Computed values

* Mg2AuSn in P4/mmm: r2SCAN meta-GGA Au 5d orbital occupancy per atom 9.8, occupied Au 5d band centre relative to EF -5.13 eV, Sn 5s orbital occupancy per atom 1.8, occupied Sn 5s band centre relative to EF -7.20 eV, Sn 5p orbital occupancy per atom 3.3, occupied Sn 5p band centre relative to EF -3.07 eV
* Mo2OF8 in C2/m: r2SCAN+U+rVV10 Mo 4d orbital occupancy per atom 3.3, centroid of the occupied Mo 4d PDOS (E_VBM = 0) -5.42 eV, O 2p orbital occupancy per atom 4.6, centroid of the occupied O 2p PDOS (E_VBM = 0) -5.09 eV, F 2p orbital occupancy per atom 5.4, centroid of the occupied F 2p PDOS (E_VBM = 0) -4.66 eV